We ran r2SCAN on Mg2PdPt (P4/mmm) and found that its volume per atom is 16 Å³/atom. When Dy$_{2}$SbO$_{2}$ (I4/mmm) is calculated with r2SCAN, the formation enthalpy is -3.0 eV atom⁻¹. We ran r2SCAN on Ti4MoAl4 (I4/mmm) and found that its calculated band-gap energy is 0.0 eV. When NiAuAl$_{3}$ (P3m1) is calculated with r2SCAN, the net magnetization is 0.0 Bohr magnetons per atom. When antiferrodistortive SrTiO$_{3}$ is calculated with PBE, the net magnetization is 0.0 Bohr magnetons per atom. We ran r2SCAN on BaPtSn$_{2}$Bi (I4mm) and found that its volume per atom is 29 Å³/atom. When V3Mo2O12 (P-1) is calculated with r2SCAN, the net magnetization is 0.0 Bohr magnetons per atom. We ran r2SCAN on Li$_{2}$FeGaO$_{4}$ (I$\bar{4}$2m) and found that its net magnetization is 0.0 Bohr magnetons per atom. We ran r²SCAN+U on Fe2AsF3 (I-4m2) and found that its spin polarisation of the current along its most favourable direction is 0.0 %, its maximum altermagnetic spin splitting is 0.00 eV, its average AM spin splitting is 0.000 eV and its stabilization energy of the best altermagnetic state over the best non-altermagnetic state is -201.1 meV per magnetic atom. We ran r²SCAN+U+rVV10 on K$_{2}$NiMnCl$_{6}$ (P2$_{1}$/c) and found that its formation enthalpy is -1.7 eV atom⁻¹. We ran r²SCAN+rVV10 on LiRuWO$_{6}$ (Pbcn) and found that its mass density is 6.75 g/cm³, its energy relative to the most stable decomposition products is 36 meV atom⁻¹ and its cohesive energy per atom is 5.61 eV atom⁻¹. When CsRbAu2 (Pmmn) is calculated with PBE, the volume per atom is 48 Å³/atom. We ran PBE on Al$_{4}$O$_{5}$F$_{2}$ (Amm2) and found that its volume per atom is 11 Å³/atom. When RbAgO (I4/mmm) is calculated with r2SCAN, the mass density is 4.75 g/cm³, the energy relative to the most stable decomposition products is -71 meV atom⁻¹ and the cohesive energy per atom is 3.01 eV atom⁻¹. When MgBe4O5 (Cmc21) is calculated with r2SCAN, the net magnetization is 0.0 Bohr magnetons per atom. We ran optB86b-vdW on KSbSe2 (C2/c) and found that its calculated band-gap energy is 1.1 eV. We ran r²SCAN+U on NaCuNiF$_{6}$ (P$\bar{3}$1c) and found that its magnetisation μ$_{0M}$ is 0.00 T and its energy advantage of parallel spin alignment over the best alternative arrangement is -121 meV per magnetic atom. When InHf2NbO8 (P1) is calculated with r²SCANh, the calculated band-gap energy is 4.3 eV. When ReOs$_{4}$Al$_{3}$ (Im$\bar{3}$m) is calculated with r2SCAN, the volume per atom is 14 Å³/atom. We ran DD-r²SCANH with spin-orbit coupling on Bi$_{3}$TaO$_{7}$ (P$\bar{1}$) and found that its DD-r2SCANH minimum direct gap minus fundamental gap is 0.07 eV. We ran r²SCAN+U on NaCaCr2O6 (Pc) and found that its maximum altermagnetic spin splitting is 0.07 eV, its average AM spin splitting is 0.008 eV and its stabilization energy of the best altermagnetic state over the best non-altermagnetic state is -0.3 meV per magnetic atom. When CsHgGaSn (Pnma) is calculated with r2SCAN, the mass density is 5.72 g/cm³, the energy relative to the most stable decomposition products is 89 meV atom⁻¹, the cohesive energy per atom is 1.99 eV atom⁻¹ and the density of states at the Fermi level is 0.32 per eV per atom. We ran r2SCAN on NaCoS$_{2}$ (Fd$\bar{3}$m) and found that its formation enthalpy is -0.8 eV atom⁻¹. We ran r²SCAN+D4 on Bi$_{3}$Al$_{2}$Te$_{3}$I$_{2}$Br$_{7}$ (Cm) and found that its formation enthalpy is -0.8 eV atom⁻¹.